First-principles data

Task: estimate the ωB97M-V/SMD//B3LYP-D4 result for the Si–C bond-breaking reaction of Si(CH<sub>2</sub>SiH<sub>3</sub>)<sub>2</sub>(OH)-CH<sub>2</sub>SiH<sub>3</sub> (a cluster modeling SiC or SiCO) with HF<sub>2</sub>⁻ in water (3 further explicit waters, etchant at 1 mol/L, an alternative to the lowest path found, dissociative path) (remark: this method missed its lab check; rough, as a constrained structure stands in for a saddle).
Answer: Gibbs free energy of activation ΔG‡ at 25 °C for the greatest climb from the reactants or any previously reached minimum 169.8 kJ/mol

Q: What does r2SCAN meta-GGA give for an O atom (neighbours Ga at 1.80 Å (which has 4 O), Ga at 1.83 Å (4 O), Ga at 2.01 Å (5 O); 2.87 Å from the defect) at an O vacancy holding two H (charge 0; as two H on metals; the missing O was bonded to 2 Ga and 1 Zn; nearest metals Ga at 1.9 Å, Ga at 2.0 Å, Zn at 2.2 Å, Ga at 3.1 Å and Ga at 3.2 Å) in amorphous phase of In-Ga-Zn-O with 1:3:2 cation stoichiometry (remark: not checked against measurements; a learned potential made the glass; with the core hole its sign may differ)?
A: The O 1s binding energy shift in the initial-state approximation, relative to the O mean in the pristine film is -0.51 eV and the initial-state O 1s core-level binding energy shift relative to the same atom in the defect-free structure is -0.49 eV.

Q: What does PBEsol (partly with r2SCAN force constants) + T-matrix and Boltzmann transport give for Pt<sub>Al</sub> in corundum (aluminum(III) oxide) (charge +1, no free-carrier scattering, 1e20 defects/cm³) (remark: the same calculation in r2SCAN missed its lab check on dopants that give free carriers; the defect's scattering is probably a little low)?
A: The average phonon-defect scattering rate at 2 THz is 4.7 ns⁻¹, the average phonon-defect scattering rate at 3 THz is 41 ns⁻¹, the average phonon-defect scattering rate at 4 THz is 260 ns⁻¹, the average phonon-defect scattering rate at 6 THz is 180 ns⁻¹, the average phonon-defect scattering rate at 8 THz is 110 ns⁻¹ and the average phonon-defect scattering rate at 12 THz is 110 ns⁻¹.

Task: estimate the HSE06 (relaxed in HSE06) + transition-state theory with r2SCAN prefactors result for an O vacancy in amorphous InGaZnO4 (cooled at 3 K/ps) (168-atom sample no. 2) (remark: a learned potential made the glass; not checked against measurements; corrected for the glass's own relaxation).
Answer: log10 D (cm²/s) at 100 °C, q = +2 -20.3, log10 D (cm²/s) at 200 °C, q = +2 -15.9, log10 D (cm²/s) at 300 °C, q = +2 -13.0 and log10 D (cm²/s) at 400 °C, q = +2 -11.0

Task: estimate the DFT (PBEsol) result for polar orthorhombic (Pca21) Hf0.5Zr0.5O2 with Ca on 6.25% of the cation sites and Nb on 12.5% of the cation sites (stress-free, one quasi-random Hf13Zr13Nb4Ca2O64 cell).
Answer: direction-averaged clamped-strain static permittivity 26.8, static dielectric tensor component ε<sub>11</sub> at fixed strain, with 1 along the long axis a 23.4, κ along b (static, fixed strain) 29.8 and static dielectric constant parallel to the polarization axis c at constant strain 27.3

Task: estimate the HSE06 ΔSCF on r2SCAN+rVV10 geometries result for a C atom (in a molecule with no bond to the surface; bonded to 2 H, O and C; C-O 1.44 Å, C-C 1.51 Å) of intact adsorbed (3-aminopropyl)triethoxysilane on amorphous SiO<sub>2</sub> with 4.1 OH groups/nm² (coverage 0.69 per nm²) (remark: not checked against measurements; one small patch, and a learned potential made the glass; the surface is metastable, as it has a lower form).
Answer: core-level C 1s binding-energy shift (relative to C bonded to 2 H, O and C in gaseous APTES) 0.13 eV

Task: estimate the r2SCAN meta-GGA result for an O vacancy in amorphous In-Ga oxide (In:Ga = 1:2) (180-atom sample no. 7, Fermi level at the conduction band minimum, against ½O2) (remark: a learned potential made the glass; not checked against measurements).
Answer: ΔE<sub>f</sub>(min) + ΔE<sub>m</sub>(long-range) for charge state +2 3.85 eV

Q: What does rev-vdW-DF2 on r2SCAN+rVV10 geometries give for one Na atom on free-standing monolayer 1H-MoS2 with two S vacancies, one in each face and as close as they can be (remark: not checked against measurements)?
A: The ΔE‡ for passage through the sheet, relative to the landing site is 6.22 eV.

Task: estimate the ωB97M-V//ωB97X-D3(BJ) result for the gas-phase dissociative ionization e⁻ + Al(CH2SiMe3)Cl2 → AlCl2⁺ + CH2SiMe3 + 2 e⁻ (remark: not checked against measurements).
Answer: minimum energy thermochemically required for the reaction at 0 K 11.49 eV

Q: What does HSE06 hybrid DFT give for O-vacancy defect in an a-Ga-Zn-O film composition of Ga:Zn = 1:5 (atomic) (mean over 7 sites with 1 Ga + 3 Zn around the O site, Fermi level at the conduction band minimum, against ½O2) (remark: a learned potential made the glass; not checked against measurements)?
A: The formation energy of the defect in the 0 charge state is 3.41 eV.

Q: What does TASK on r2SCAN geometries give for β-Ga<sub>2</sub>O<sub>3</sub>:Ge (C2/m, [Ge] = 9.5×10²⁰ cm⁻³, on 2.5% of Ga sites) (periodic array of neutral dopants, site beside 4 O, at the undoped r2SCAN lattice, site symmetry m, no spin-orbit coupling) (remark: not checked against measurements; another form is close in energy, and other methods may prefer it)?
A: The ε<sub>F</sub> − ε<sub>c</sub> for rigid undoped-host bands at matched electron concentration is 0.971 eV and the rigid-band density of states at the Fermi level of the undoped host at the same electron concentration is 1.8e+21 per eV per cm³.

Q: What does transition-state theory on ωB97M(2)//PBE0-D3(BJ) with Lindemann falloff give for the gas-phase reaction Ni(CH2CHCH2)2 → Ni + CH2CHCH2CH2CHCH2 (remark: the same calculation in ωB97M-V missed its lab check on main-group rates; the saddle lies below the separated products; far from the other functionals; a ground state's spin is unsure; the products need a change of spin)?
A: The decadic logarithm of the maximum rate coefficient in s⁻¹ at 300 °C in 100 Pa of N<sub>2</sub> is -20.2.

Task: estimate the DFT-LDA result for wurtzite ZnO with 50% Mg on the cation sublattice, the Mg atoms occupying only every other basal plane (stress-free, Zn24Mg24O48 cell) (remark: not checked against measurements).
Answer: low-frequency dielectric constant for E ⊥ c, clamped cell 7.19 and static k value along c at fixed strain 7.77

Task: estimate the HSE06 on r2SCAN geometries result for CeO2 [Fm-3m] (fluorite-type structure, in shear on (001) along [110], other stresses relaxed) (remark: past the first instability in r2SCAN; on a coarse k-mesh that may miss the band edges).
Answer: band-gap energy at the highest point of the r2SCAN stress–strain curve 3.81 eV

Task: estimate the r2SCAN+rVV10//rev-vdW-DF2 result for Si-terminated hexagonal MoSi<sub>2</sub>(10-11) with adsorbed CH<sub>3</sub>Cl (remark: the same calculation in rev-vdW-DF2 missed its lab check on binding energies).
Answer: harmonic-oscillator adsorption free energy at 10 Pa, 200 °C 0.65 eV, harmonic-oscillator adsorption free energy at 10 Pa, 300 °C 0.85 eV and harmonic-oscillator adsorption free energy at 10 Pa, 400 °C 1.05 eV

Task: estimate the a collision-limit estimate on ωB97M-V//PBE0-D3(BJ) result for the gas-phase reaction ScEt3 → ScEt2 + Et (remark: not checked against measurements).
Answer: log10 of the upper limit to the high-pressure-limit rate constant (s⁻¹) at 200 °C -12.1, log10 of the upper limit to the high-pressure-limit rate constant (s⁻¹) at 300 °C -6.6 and log10 of the upper limit to the high-pressure-limit rate constant (s⁻¹) at 400 °C -2.8

Q: What does DFT-LDA give for P42/nmc tetragonal ZrO<sub>2</sub>, Y on 6.25% of cation sites, compensating O vacancies on 1.56% of O sites (stress-free, one quasi-random Zr30Y2O63 cell) (remark: the same calculation in r2SCAN+rVV10 missed its lab check)?
A: The relative energy (polar Pca2_1 phase = 0) is -22.9 meV per formula unit.

Task: estimate the r2SCAN meta-GGA result for a Zn atom (bonded to 4 O; to 5 O without the defect; 3.60 Å from the defect) at interstitial H (charge -1; as a hydroxyl; nearest metals Zn at 2.4 Å, Zn at 2.7 Å, In at 2.7 Å, In at 2.7 Å and In at 2.8 Å) in amorphous In-Ga-Zn oxide (In:Ga:Zn = 1:3:6) (remark: such values missed their lab check; a learned potential made the glass; metals trap two of the electrons, and in HSE06 such forms are almost never as stable as charge +1; includes a lasting rearrangement of the glass).
Answer: ⁶⁷Zn quadrupole coupling C_Q (eQV_zz/h) 55.0 MHz and EFG asymmetry parameter η 0.49

Task: estimate the r2SCAN meta-GGA result for an In atom (bonded to 6 O at 2.18 to 2.30 Å) in amorphous phase of In-Ga-Zn-O with 10:1:1 cation stoichiometry (defect-free, quenched sample 4) (remark: such values missed their lab check, which had only other elements; a learned potential made the glass).
Answer: ¹¹⁵In NMR quadrupolar coupling parameter C_Q 190 MHz and EFG asymmetry parameter η 0.25

Q: What does ωB97M-V//r2SCAN+rVV10 give for the reaction O-H* + MoO2(acac)2 → O-MoO2(acac)* + Hacac (MoO2(acac)2 = bis(acetylacetonato)dioxomolybdenum) on amorphous TiO2 with 4.1 OH per nm² (1.46 nm² cell) (remark: r2SCAN+rVV10 missed its lab check on barriers; a lower path may exist; a lower, reacted state exists; one patch of a glass that a learned potential made; the saddle may be that of another motion)?
A: The activation barrier relative to the adsorbed state is 0.88 eV.

Task: estimate the rev-vdW-DF2 result for atomic oxygen on the Si-terminated (011) face of IrSi (axes b < a < c) (1.57 nm² cell) (remark: not checked against measurements; the surface itself rearranges; may be far too high, as forms that rebuild the surface were set aside).
Answer: E<sub>f</sub> per adsorbate at 14.0 nm⁻² (average, referenced to O<sub>2</sub>(g)) -2.37 eV and E<sub>f</sub> per adsorbate at 14.6 nm⁻² (average, referenced to O<sub>2</sub>(g)) -2.26 eV

Q: What does r2SCAN+rVV10 give for antipolar orthorhombic (Pbca) Hf0.5Zr0.5O2 with Mg on 3.12% of the cation sites and compensating vacancies on 1.56% of the O sites (clamped to the polar phase's (001) plane at -1% biaxial strain, in its own lowest orientation, one quasi-random Zr16Hf15MgO63 cell) (remark: not checked against measurements)?
A: The smallest of the three pseudocubic lattice parameters is 4.988 angstrom, the median of the three pseudocubic lattice parameters is 5.101 angstrom and the largest pseudocubic lattice parameter is 5.189 angstrom.

Q: What does r2SCAN+rVV10 give for the band of the O-H stretch of hydrogen-bonded OH bonded to two Hf (the lower in wavenumber of 2 such; one mode per cell) at the reacting site before the step (O)2HfCl2* + H2O → (O)2HfCl(OH)* + HCl (earlier: HfCl4 binds at O-H and loses Cl as HCl, then the grafted group loses Cl as HCl to another O-H) on hydroxylated monoclinic HfO2(-111), with 2.3 terminal OH and 2.3 bridging OH per nm² (1.3 nm² cell)?
A: The average length of the stretching bonds is 0.992 angstrom, the Cartesian spring constant between the bonded atoms along the internuclear axis is 36.0 eV/Å² and the d(H···O) is 1.79 angstrom.

Q: What does optB88-vdW//rev-vdW-DF2 give for the reaction IrCl(CO)3(g) + Al(CH3)3(g) + 1/2 H2(g) → Ir(s) + Al(CH3)2Cl(g) + 3 CO(g) + CH4(g) (remark: this method missed its lab check, putting depositions too far uphill)?
A: The electronic energy of reaction is 0.08 eV, the Gibbs free energy change at 200 °C for gaseous reactants and products each at 1 bar is -1.54 eV, the Gibbs free energy change at 300 °C for gaseous reactants and products each at 1 bar is -1.87 eV and the Gibbs free energy change at 400 °C for gaseous reactants and products each at 1 bar is -2.18 eV.